Bi4Sc6SeS (space group C2); r²SCAN; mean distance from the Bi site to its 6 nearest neighbours: 2.959 Å